Simulation summary

Formula & Symmetry & Functional & Shear modulus μ [GPa] & Tensile modulus [GPa] \\
\hline
Zr-Ni-Ir compound Zr4Ni3Ir & #25 & r2SCAN meta-GGA & 38 & 107 \\